Simulation summary

Ta2WCu [P4/mmm]
functional: DFT-r2SCAN
perceptual lightness L*: 78
a*: 5
CIELAB yellow-blue coordinate b*: 1
CIELAB chroma: 5

EuMn7O12 [Im-3]
functional: r2SCAN+U
perceptual lightness L*: 43
a*: -1
CIELAB yellow-blue coordinate b*: -1
CIELAB chroma: 2

MgZnIn2 [P4/mmm]
functional: DFT-r2SCAN
perceptual lightness L*: 95
a*: 0.00
CIELAB yellow-blue coordinate b*: 0.00
CIELAB chroma: 1

Pd9Cu3B5 [P-62m]
functional: DFT-r2SCAN
perceptual lightness L*: 80
a*: 0.00
CIELAB yellow-blue coordinate b*: 7
CIELAB chroma: 7